DFT results

Compound  Symmetry  System  Functional  Remark  Tungsten-183 isotropic HFCC [MHz]
ordered Hf0.5Zr0.5O2  Pc, No. 7  V_O-W_Hf associate, polar orthorhombic phase, Hf and Zr in alternate (001) planes, charge +1, spin 1/2, on the O site with 2 Hf and 2 Zr at a mean 2.19 Å, about C1 symmetry, nucleus: W with 6 O at 1.94 to 2.16 Å, part of the defect and with the most spin  HSE06  transition-metal guests' couplings missed their lab check; much of the isotropic part may be the PAW potential's error; the PAW potential made test molecules' isotropic parts too large; the orbital term is left out, and may be large; the isotropic part lacks core polarization; in a test radical the isotropic part was over 25% off the all-electron value  -152
2H-AlN  -  W_Al center, charge -1, spin 2, about Cs symmetry, nucleus: W with 4 N at 2.03 to 2.17 Å, part of the defect and with the most spin  PBEsol on HSE06 geometries  transition-metal guests' couplings missed their lab check; sensitive to the k-mesh; much of the isotropic part may be the PAW potential's error; the PAW potential made test molecules' isotropic parts too large; the orbital term is left out, and may be large; the isotropic part lacks core polarization  12.4